DFT results

scalar-relativistic r²SCAN gives a pair of neutral Sb and Hg atoms in vacuum (classical trajectories on the repulsive branch of the lowest potential curve found, Hg impinging on stationary Sb, laboratory impact energy) (remark: not checked against measurements) a stopping cross section due to elastic nuclear collisions at 265 eV of 729 eV Å², a stopping cross section due to elastic nuclear collisions at 794 eV of 1450 eV Å², a stopping cross section due to elastic nuclear collisions at 2647 eV of 2810 eV Å² and a stopping cross section due to elastic nuclear collisions at 7942 eV of 4730 eV Å². scalar-relativistic r²SCAN predicts that a pair of neutral Be and Mn atoms in vacuum (classical trajectories on the repulsive branch of the lowest potential curve found, Be impinging on stationary Mn, laboratory impact energy) (remark: not checked against measurements) has a stopping cross section due to elastic nuclear collisions at 116 eV of 47.0 eV Å², a stopping cross section due to elastic nuclear collisions at 349 eV of 75.1 eV Å², a stopping cross section due to elastic nuclear collisions at 1164 eV of 103 eV Å² and a stopping cross section due to elastic nuclear collisions at 3492 eV of 121 eV Å². scalar-relativistic r²SCAN gives a pair of neutral Mo and Te atoms in vacuum (classical trajectories on the repulsive branch of the lowest potential curve found, Mo impinging on stationary Te, laboratory impact energy) (remark: not checked against measurements) a stopping cross section due to elastic nuclear collisions at 175 eV of 478 eV Å², a stopping cross section due to elastic nuclear collisions at 526 eV of 900 eV Å², a stopping cross section due to elastic nuclear collisions at 1752 eV of 1640 eV Å² and a stopping cross section due to elastic nuclear collisions at 5256 eV of 2670 eV Å². scalar-relativistic r²SCAN gives an isolated pair of neutral Zn and In atoms (lowest electronic state found, classical scattering by the repulsive part of the potential, Zn striking In at rest, by laboratory energy) (remark: not checked against measurements) a stopping cross section due to elastic nuclear collisions at 157 eV of 321 eV Å², a stopping cross section due to elastic nuclear collisions at 471 eV of 619 eV Å², a stopping cross section due to elastic nuclear collisions at 1569 eV of 1110 eV Å² and a stopping cross section due to elastic nuclear collisions at 4708 eV of 1780 eV Å². scalar-relativistic r²SCAN predicts that the Ru + Ru system (two neutral atoms in free space) (lowest electronic state found, classical scattering by the repulsive part of the potential, Ru striking Ru at rest, by laboratory energy) (remark: not checked against measurements) has a stopping cross section due to elastic nuclear collisions at 200 eV of 441 eV Å², a stopping cross section due to elastic nuclear collisions at 600 eV of 898 eV Å², a stopping cross section due to elastic nuclear collisions at 2000 eV of 1780 eV Å² and a stopping cross section due to elastic nuclear collisions at 6000 eV of 2900 eV Å². scalar-relativistic r²SCAN predicts that a pair of neutral Al and In atoms in vacuum (classical trajectories on the repulsive branch of the lowest potential curve found, In impinging on stationary Al, laboratory impact energy) (remark: not checked against measurements) has a stopping cross section due to elastic nuclear collisions at 526 eV of 612 eV Å², a stopping cross section due to elastic nuclear collisions at 1577 eV of 1120 eV Å², a stopping cross section due to elastic nuclear collisions at 5255 eV of 1870 eV Å² and a stopping cross section due to elastic nuclear collisions at 15766 eV of 2670 eV Å². scalar-relativistic r²SCAN gives an isolated pair of neutral B and F atoms (lowest electronic state found, classical scattering by the repulsive part of the potential, B striking F at rest, by laboratory energy) (remark: not checked against measurements) a stopping cross section due to elastic nuclear collisions at 157 eV of 83.1 eV Å², a stopping cross section due to elastic nuclear collisions at 471 eV of 135 eV Å², a stopping cross section due to elastic nuclear collisions at 1569 eV of 158 eV Å² and a stopping cross section due to elastic nuclear collisions at 4707 eV of 154 eV Å². scalar-relativistic r²SCAN gives a pair of neutral Be and I atoms in vacuum (classical trajectories on the repulsive branch of the lowest potential curve found, I impinging on stationary Be, laboratory impact energy) (remark: not checked against measurements; the basis may hold a barely bound electron too tightly) a stopping cross section due to elastic nuclear collisions at 45244 eV of 1430 eV Å². scalar-relativistic r²SCAN gives an isolated pair of neutral Cu and Pb atoms (lowest electronic state found, classical scattering by the repulsive part of the potential, Cu striking Pb at rest, by laboratory energy) (remark: not checked against measurements) a stopping cross section due to elastic nuclear collisions at 131 eV of 221 eV Å², a stopping cross section due to elastic nuclear collisions at 392 eV of 433 eV Å², a stopping cross section due to elastic nuclear collisions at 1307 eV of 810 eV Å² and a stopping cross section due to elastic nuclear collisions at 3920 eV of 1350 eV Å². scalar-relativistic r²SCAN predicts that the Zn + Zn system (two neutral atoms in free space) (lowest electronic state found, classical scattering by the repulsive part of the potential, Zn striking Zn at rest, by laboratory energy) (remark: not checked against measurements) has a stopping cross section due to elastic nuclear collisions at 200 eV of 362 eV Å², a stopping cross section due to elastic nuclear collisions at 600 eV of 684 eV Å², a stopping cross section due to elastic nuclear collisions at 2000 eV of 1220 eV Å² and a stopping cross section due to elastic nuclear collisions at 6000 eV of 1850 eV Å². scalar-relativistic r²SCAN gives a pair of neutral Xe and La atoms in vacuum (classical trajectories on the repulsive branch of the lowest potential curve found, Xe impinging on stationary La, laboratory impact energy) (remark: not checked against measurements) a stopping cross section due to elastic nuclear collisions at 195 eV of 667 eV Å², a stopping cross section due to elastic nuclear collisions at 584 eV of 1200 eV Å², a stopping cross section due to elastic nuclear collisions at 1945 eV of 2120 eV Å² and a stopping cross section due to elastic nuclear collisions at 5836 eV of 3350 eV Å². scalar-relativistic r²SCAN gives a pair of neutral Cr and Bi atoms in vacuum (classical trajectories on the repulsive branch of the lowest potential curve found, Bi impinging on stationary Cr, laboratory impact energy) (remark: not checked against measurements) a stopping cross section due to elastic nuclear collisions at 502 eV of 803 eV Å², a stopping cross section due to elastic nuclear collisions at 1506 eV of 1490 eV Å², a stopping cross section due to elastic nuclear collisions at 5019 eV of 2670 eV Å² and a stopping cross section due to elastic nuclear collisions at 15057 eV of 4340 eV Å². scalar-relativistic r²SCAN gives an isolated pair of neutral N and Sc atoms (lowest electronic state found, classical scattering by the repulsive part of the potential, Sc striking N at rest, by laboratory energy) (remark: not checked against measurements) a stopping cross section due to elastic nuclear collisions at 421 eV of 300 eV Å². scalar-relativistic r²SCAN predicts that a pair of neutral Cu and Rh atoms in vacuum (classical trajectories on the repulsive branch of the lowest potential curve found, Cu impinging on stationary Rh, laboratory impact energy) (remark: not checked against measurements) has a stopping cross section due to elastic nuclear collisions at 162 eV of 302 eV Å², a stopping cross section due to elastic nuclear collisions at 485 eV of 578 eV Å², a stopping cross section due to elastic nuclear collisions at 1618 eV of 1070 eV Å² and a stopping cross section due to elastic nuclear collisions at 4853 eV of 1770 eV Å². scalar-relativistic r²SCAN gives a pair of neutral O and Ti atoms in vacuum (classical trajectories on the repulsive branch of the lowest potential curve found, O impinging on stationary Ti, laboratory impact energy) (remark: not checked against measurements) a stopping cross section due to elastic nuclear collisions at 133 eV of 99.2 eV Å², a stopping cross section due to elastic nuclear collisions at 400 eV of 180 eV Å², a stopping cross section due to elastic nuclear collisions at 1334 eV of 287 eV Å² and a stopping cross section due to elastic nuclear collisions at 4003 eV of 350 eV Å². scalar-relativistic r²SCAN gives a pair of neutral Ag and W atoms in vacuum (classical trajectories on the repulsive branch of the lowest potential curve found, Ag impinging on stationary W, laboratory impact energy) (remark: not checked against measurements) a stopping cross section due to elastic nuclear collisions at 159 eV of 380 eV Å², a stopping cross section due to elastic nuclear collisions at 476 eV of 748 eV Å², a stopping cross section due to elastic nuclear collisions at 1587 eV of 1470 eV Å² and a stopping cross section due to elastic nuclear collisions at 4760 eV of 2510 eV Å².